DFT results

When the recoil ejection of Br from the surface of aminated monoclinic HfO2(001), with 3.8 bridging NH2 and 3.8 bridging OH per nm², then modified (NH2 replaced by Br: 2.8 per nm²) (kick along the outward normal to the Br atom, which has 2 Br-Hf bonds to the surface and lies 0.15 Å below the highest atom, 1.06 nm² cell at 0 K) is calculated with HSE06 on r²SCAN geometries (remark: not checked against measurements), the neutral Br removal energy at frozen geometry is 4.79 eV.
We ran PBEsol on r²SCAN geometries on the recoil ejection of H from the surface of AlN(10-10), with one NH2 on each top Al and one H on each top N (kick along the outward normal to the H atom, which has 1 H-N bond to the surface and is outermost, 0.93 nm² cell at 0 K) (remark: not checked against measurements) and found that its neutral H removal energy at frozen geometry is 5.29 eV.
When the recoil ejection of SiF2 from the surface of amorphous SiO₂ bearing free OH, reconstructed and then loaded with 5.5 HF per square nanometre (kick along the outward normal to the group SiF2 as a whole, which has 2 Si-O bonds to the surface and whose Si lies 2.10 Å below the highest atom, 1.45 nm² cell at 0 K) is calculated with RPBE on r²SCAN geometries (remark: not checked against measurements; a learned potential made the glass), the unrelaxed binding energy of SiF₂ (cost of removal as a neutral unit, all atoms fixed) is 9.28 eV.
We ran r²SCAN+rVV10 on r²SCAN geometries on the recoil ejection of F from the surface of fluorinated (-111) surface of monoclinic ZrO₂ with 18.0 fluorine atoms per square nanometer (kick 25° from the outward normal at a random open azimuth to the F atom, which has 1 F-Zr bond to the surface and is outermost, 1.33 nm² cell at 0 K) (remark: not checked against measurements) and found that its neutral F removal energy at frozen geometry is 6.68 eV.
When the recoil ejection of GaH from the surface of GaN(0001), with H on three in four of the top Ga atoms (kick along the outward normal to the group GaH as a whole, which has 3 Ga-N bonds to the surface and whose Ga lies 1.55 Å below the highest atom, 1.05 nm² cell at 0 K) is calculated with r2SCAN (remark: not checked against measurements), the unrelaxed binding energy of GaH (cost of removal as a neutral unit, all atoms fixed) is 7.67 eV.
We ran r²SCAN+rVV10 on r²SCAN geometries on the recoil ejection of AlCl from the surface of initially clean Al(111) surface with Cl at a coverage of 10.9 × 10¹⁴ cm⁻² (kick along the outward normal to the group fragment of 1 Al and 1 Cl as a whole with ligands that it shared with its neighbours, which has 7 Al-Al and 1 Cl-Al bonds to the surface and whose Al lies 5.66 Å below the highest atom, 0.83 nm² cell at 0 K) (remark: the same calculation in r2SCAN missed its lab check on differences between elements' cohesive energies) and found that its frozen-atom removal energy (to take neutral fragment of 1 Al and 1 Cl far away with every atom frozen) is 2.85 eV.
When the recoil ejection of WF from the surface of initially clean W(110) surface with F at a coverage of 4.7 × 10¹⁴ cm⁻² (kick along the outward normal to the group WF as a whole with ligands that it shared with its neighbours, which has 10 W-W, 1 W-F and 1 F-W bonds to the surface and whose W lies 1.52 Å below the highest atom, 0.85 nm² cell at 0 K) is calculated with r²SCAN+rVV10 on r²SCAN geometries (remark: the same calculation in r2SCAN missed its lab check on differences between elements' cohesive energies), the unrelaxed binding energy of WF (cost of removal as a neutral unit, all atoms fixed) is 10.33 eV.
We ran RPBE on r²SCAN geometries on the recoil ejection of GaF2 from the surface of a-InGaZnO₄ with OH (reconstructed) + 6.9 HF nm⁻² (kick along the outward normal to the group GaF2 as a whole, which has 2 Ga-O bonds to the surface and whose Ga lies 1.08 Å below the highest atom, 1.16 nm² cell at 0 K) (remark: not checked against measurements; a learned potential made the glass) and found that its unrelaxed binding energy of GaF₂ (cost of removal as a neutral unit, all atoms fixed) is 5.52 eV.
We ran RPBE on r²SCAN geometries on the recoil ejection of SiF from the surface of initially bare β-Si3N4(10-10), then modified (added HF: 0.8 per nm²) (kick along the outward normal to the group SiF as a whole, which has 3 Si-N bonds to the surface and whose Si lies 1.58 Å below the highest atom, 1.32 nm² cell at 0 K) (remark: not checked against measurements) and found that its unrelaxed binding energy of SiF (cost of removal as a neutral unit, all atoms fixed) is 10.99 eV.
We ran r²SCAN+rVV10 on r²SCAN geometries on the recoil ejection of Mg from the surface of bare MgO(100) modified by 2:1 F-for-O replacement (2.8/nm²) (kick along the outward normal to the Mg atom, which has 4 Mg-F bonds to the surface and is outermost, 1.41 nm² cell at 0 K) (remark: not checked against measurements) and found that its neutral Mg removal energy at frozen geometry is 14.15 eV.
We ran r²SCAN+rVV10 on r²SCAN geometries on the recoil ejection of ZnF from the surface of initially bare wurtzite ZnO(10-10), then modified (O replaced by 2 F: 0.7 per nm²) (kick along the outward normal to the group ZnF as a whole with ligands that it shared with its neighbours, which has 2 Zn-O, 1 Zn-F and 1 F-Zn bonds to the surface and whose Zn lies 1.36 Å below the highest atom, 1.34 nm² cell at 0 K) (remark: not checked against measurements) and found that its unrelaxed binding energy of ZnF (cost of removal as a neutral unit, all atoms fixed) is 6.52 eV.
We ran HSE06 on r²SCAN geometries on the recoil ejection of AlCl from the surface of chlorinated α-Al2O3(0001), with 5.1 terminal Cl and 5.1 bridging OH per nm² (kick along the outward normal to the group fragment of 1 Al and 1 Cl as a whole, which has 3 Al-O bonds to the surface and whose Al lies 2.09 Å below the highest atom, 1.37 nm² cell at 0 K) (remark: not checked against measurements) and found that its frozen-atom removal energy (to take neutral fragment of 1 Al and 1 Cl far away with every atom frozen) is 10.68 eV.
When the recoil ejection of As from the surface of clean In₀.₅Ga₀.₅As(110) (kick along the outward normal to the As atom, which has 2 As-Ga and 1 As-In bonds to the surface and lies 0.18 Å below the highest atom, 1.46 nm² cell at 0 K) is calculated with r²SCAN+rVV10 on r²SCAN geometries (remark: not checked against measurements), the neutral As removal energy at frozen geometry is 5.68 eV.
We ran HSE06 on r²SCAN geometries on the recoil ejection of Cl from the surface of H/Si₀.₅Ge₀.₅(100)-(2×1) (1 H per dimer atom) + HCl (2.4 nm⁻²) (kick along the outward normal to the Cl atom, which has 1 Cl-Si bond to the surface and is outermost, 1.22 nm² cell at 0 K) (remark: not checked against measurements) and found that its neutral Cl removal energy at frozen geometry is 4.43 eV.
When the recoil ejection of Cl from the surface of initially clean Mo(110) surface with Cl at a coverage of 1.2 × 10¹⁴ cm⁻² (kick along the outward normal to the Cl atom, which has 3 Cl-Mo bonds to the surface and is outermost, 0.84 nm² cell at 0 K) is calculated with r²SCAN+rVV10 on r²SCAN geometries (remark: the same calculation in r2SCAN missed its lab check on differences between elements' cohesive energies), the neutral Cl removal energy at frozen geometry is 4.59 eV.
When the recoil ejection of Ti from the surface of bare rutile TiO₂ (110) slab (kick along the outward normal to the Ti atom, which has 5 Ti-O bonds to the surface and lies 1.44 Å below the highest atom, 1.15 nm² cell at 0 K) is calculated with RPBE on r²SCAN geometries (remark: not checked against measurements; the free atom's calculated spin isn't the real one's), the neutral Ti removal energy at frozen geometry is 19.14 eV.
We ran r²SCAN+rVV10 on r²SCAN geometries on the recoil ejection of Ir from the surface of pristine Ir(100) (kick along the outward normal to the Ir atom, which has 8 Ir-Ir bonds to the surface and is outermost, 1.18 nm² cell at 0 K) (remark: the same calculation in r2SCAN missed its lab check on differences between elements' cohesive energies) and found that its neutral Ir removal energy at frozen geometry is 8.44 eV.
We ran PBEsol on r²SCAN geometries on the recoil ejection of H from the surface of Ge(100)-(2×1):SH,H (one SH and one H per dimer, same-side SH ordering along the row) (kick along the outward normal to the H atom, which has 1 H-Ge bond to the surface and lies 0.89 Å below the highest atom, 1.28 nm² cell at 0 K) (remark: the same calculation in r2SCAN missed its lab check on differences between elements' cohesive energies) and found that its neutral H removal energy at frozen geometry is 3.15 eV.
We ran RPBE on r²SCAN geometries on the recoil ejection of O from the surface of initially clean Ru(0001) surface with O at a coverage of 1.3 × 10¹⁴ cm⁻² (kick along the outward normal to the O atom, which has 3 O-Ru bonds to the surface and is outermost, 0.76 nm² cell at 0 K) (remark: the same calculation in r2SCAN missed its lab check on differences between elements' cohesive energies) and found that its neutral O removal energy at frozen geometry is 5.71 eV.
When the recoil ejection of F from the surface of bare TiN(100) modified by 3:1 F-for-N replacement (8.4/nm²) (kick along the outward normal to the F atom, which has 1 F-Ti bond to the surface and is outermost, 0.71 nm² cell at 0 K) is calculated with r²SCAN+rVV10 on r²SCAN geometries (remark: not checked against measurements), the neutral F removal energy at frozen geometry is 6.33 eV.
When the recoil ejection of Cl from the surface of monolayer of MoS₂ with S replaced by Cl at 1.4 per nm² (kick along the outward normal to the Cl atom, which has 3 Cl-Mo bonds to the surface and is outermost, 1.40 nm² cell at 0 K) is calculated with r²SCAN+rVV10 on r²SCAN geometries (remark: not checked against measurements), the neutral Cl removal energy at frozen geometry is 3.17 eV.
When the recoil ejection of SiBr3 from the surface of initially bare Si(100), with buckled dimers (p(2×2)), then modified (added Br: 13.5 per nm²) (kick along the outward normal to the group SiBr3 as a whole, which has 1 Si-Si bond to the surface and whose Si lies 2.04 Å below the highest atom, 1.18 nm² cell at 0 K) is calculated with RPBE on r²SCAN geometries (remark: the same calculation in r2SCAN missed its lab check on differences between elements' cohesive energies), the unrelaxed binding energy of SiBr₃ (cost of removal as a neutral unit, all atoms fixed) is 1.66 eV.
We ran HSE06 on r²SCAN geometries on the recoil ejection of Se from the surface of single-layer WSe₂ (kick 50° from the outward normal at a random open azimuth to the Se atom, which has 3 Se-W bonds to the surface and is outermost, 1.51 nm² cell at 0 K) (remark: not checked against measurements) and found that its neutral Se removal energy at frozen geometry is 5.90 eV.
We ran r2SCAN on the recoil ejection of N from the surface of initially bare Cu(111), then modified (added N: 13.7 per nm²) (kick along the outward normal to the N atom, which has 4 N-Cu bonds to the surface and is outermost, 0.66 nm² cell at 0 K) (remark: this method missed its lab check on differences between elements' cohesive energies) and found that its neutral N removal energy at frozen geometry is 5.66 eV.
When the recoil ejection of O from the surface of amorphous Si₂N₂O with 1.7 NH₂, 3.4 OH and 3.4 NH per 100 Å² (kick along the outward normal to the O atom, which has 2 O-Si bonds to the surface and lies 2.79 Å below the highest atom, 1.18 nm² cell at 0 K) is calculated with HSE06 on r²SCAN geometries (remark: not checked against measurements; a learned potential made the glass), the neutral O removal energy at frozen geometry is 9.32 eV.